ferroelectric orthorhombic hafnium(IV) oxide, C dopant on an O site (C_O), at the O site with 4 Hf neighbors (average distance 2.18 Å), spin moment 0 μB in the +6 charge state and 1 μB in the +5 charge state, with the +6 charge state in a metastable structure by HSE06 hybrid DFT (remark: it has rearranged away from the named sites; one charge is never the lowest (negative U); an unsure charge correction; a lower structure may be missing) => mass-weighted displacement ΔQ between the charge states (+6/+5) 3.13 amu^½ Å, largest displacement of an atom between the charge states (+6/+5) 0.28 Å
4H-carborundum (P6_3mc), F dopant on a C site neighboring a vacant C site (F_C–Va_C), kk configuration on C sites, total magnetic moment 1 μ_B for q = +2 and 0 μ_B for q = +1, metastable configuration for q = +1 by HSE06 hybrid DFT => mass-weighted displacement ΔQ between the charge states (+2/+1) 1.21 amu^½ Å, largest displacement of an atom between the charge states (+2/+1) 0.17 Å
oxygen vacancy (V_O) in the vicinity of the β-Ga2O3(010)/amorphous SiO2 interface, interface 1, depth 4.3 Å into a-SiO2, 2 silicon neighbors by HSE06 hybrid DFT (remark: one site in one model; a metastable level; a nearby site is lower; a lower state of another sort isn't counted; not converged with the cell's size; this method missed its lab check; includes rebonding) => mass-weighted displacement ΔQ between the charge states (+2/+1) 19.0 amu^½ Å
interstitial O near the interface of amorphous HfO2 on amorphous InGaZnO4, 1.6 Å into the amorphous InGaZnO4 from interface 1, bonded to 1 In + 1 O + 1 Zn at charge 0, bonded to 1 Hf + 1 In + 1 Zn at charge -2 by HSE06 hybrid DFT (remark: one site in one model; the glass itself may hold the carrier; includes a wider rearrangement of the stack; not converged with the cell's size; this method missed its lab check; includes rebonding) => mass-weighted displacement ΔQ between the charge states (0/-2) 25.0 amu^½ Å
wurtzite AlN (P63mc), O on N's site next to interstitial H, net spin 0 μB at charge +2 and 1 μB at charge +1, in a metastable form at charge +2 by HISS (remark: one charge is never the lowest (negative U); the pair isn't bound at some charges) => mass-weighted displacement ΔQ between the charge states (+2/+1) 1.93 amu^½ Å, largest displacement of an atom between the charge states (+2/+1) 1.01 Å
interstitial oxygen near the interface of SiO2 on Si3N4, located 5.8 Å inside the amorphous SiO2 layer from interface 1, coordinated by 1 O + 1 Si at charge 0 and by 2 Si at charge -2 by HSE06 hybrid DFT (remark: one site in one model; one charge is only metastable; the defect moves or rebonds away from this site; its depth differs with its charge; this method missed its lab check; includes rebonding) => mass-weighted displacement ΔQ between the charge states (-1/-2) 12.3 amu^½ Å
β-trisilicon tetranitride, O dopant on a N site neighboring interstitial H (O_N–H_i), at the N site with 3 Si neighbors (average distance 1.73 Å), spin moment 1 μB in the -1 charge state and 0 μB in the -2 charge state, with the -2 charge state in a metastable structure by HISS (remark: one charge is never the lowest (negative U); the pair isn't bound at some charges) => mass-weighted displacement ΔQ between the charge states (-1/-2) 2.60 amu^½ Å, largest displacement of an atom between the charge states (-1/-2) 0.28 Å
zinc blende gallium monoarsenide, O dopant on an As site neighboring a vacant As site (O_As–Va_As), μ_tot(q = 0) = 0 μB, μ_tot(q = -1) = 1 μB by DD-r2SCAN (remark: one charge is never the lowest (negative U); the same atoms are lower as another defect) => mass-weighted displacement ΔQ between the charge states (0/-1) 4.26 amu^½ Å, largest displacement of an atom between the charge states (0/-1) 0.43 Å
hexagonal lanthanum sesquioxide (P-3m1), Ti dopant on a La site (Ti_La), μ_tot(q = +1) = 0 μB, μ_tot(q = 0) = 1 μB by r2SCAN meta-GGA => mass-weighted displacement ΔQ between the charge states (+1/0) 2.50 amu^½ Å, largest displacement of an atom between the charge states (+1/0) 0.14 Å
O vacancy near the interface between amorphous SiO2 and monolayer MoS2, SiO2 on top, interface 1, depth 1.8 Å into a-SiO2, 2 silicon neighbors by HSE06+D3(BJ) (remark: one site in one model; includes a wider rearrangement of the stack; not converged with the cell's size; this method missed its lab check; includes rebonding) => mass-weighted displacement ΔQ between the charge states (+2/0) 21.9 amu^½ Å
alpha-quartz silicon(IV) oxide, C dopant on an O site neighboring interstitial Li (C_O–Li_i), μ_tot(q = +3) = 0 μB, μ_tot(q = +2) = 1 μB by r2SCAN meta-GGA (remark: the same atoms are lower as another defect; one charge is never the lowest (negative U); the pair isn't bound at some charges; an unsure charge correction) => mass-weighted displacement ΔQ between the charge states (+3/+2) 1.76 amu^½ Å, largest displacement of an atom between the charge states (+3/+2) 0.19 Å
α-aluminum(III) oxide, Pt dopant on an Al site (Pt_Al), μ_tot(q = +2) = 1 μB, μ_tot(q = +1) = 0 μB by HISS => mass-weighted displacement ΔQ between the charge states (+2/+1) 1.27 amu^½ Å, largest displacement of an atom between the charge states (+2/+1) 0.16 Å
diamond cubic Si (Fd-3m), Te on Si's site next to interstitial C, net spin 0 μB at charge +2 and 1 μB at charge +1 by HSE06 hybrid DFT => mass-weighted displacement ΔQ between the charge states (+2/+1) 6.04 amu^½ Å, largest displacement of an atom between the charge states (+2/+1) 0.59 Å
antiferrodistortive strontium titanium trioxide, Cd dopant on a Ti site (Cd_Ti), spin-polarized, total moment 1 μB at charge state +1 and 0 μB at charge state 0, not the lowest-energy structure but a metastable one at charge state 0 by r2SCAN meta-GGA (remark: one charge would lose its carrier to a band; depends on the cell's size; may include a distortion of the host itself) => mass-weighted displacement ΔQ between the charge states (+1/0) 2.94 amu^½ Å, largest displacement of an atom between the charge states (+1/0) 0.27 Å
O vacancy near the interface between amorphous HfO2 and monolayer WSe2, HfO2 on top, interface 2, depth 1.5 Å into a-HfO2, 3 hafnium neighbors by HSE06+D3(BJ) (remark: one site in one model; one charge is only metastable; a nearby site is lower; a lower state of another sort isn't counted; a lower structure may be missing; this method missed its lab check; includes rebonding) => mass-weighted displacement ΔQ between the charge states (+2/+1) 12.4 amu^½ Å
carbon on the silicon site near the interface of SiO2 with the polar faces of 4H-SiC (model 3), amorphous SiO2 on 4H-SiC(0001) (Si face), interface no. 1, 1.7 Å from the interface into the SiO2, site with 4 O nearest neighbours by HSE06 hybrid DFT (remark: one site in one model; one charge is only metastable; this method missed its lab check; includes rebonding) => mass-weighted displacement ΔQ between the charge states (0/-2) 16.1 amu^½ Å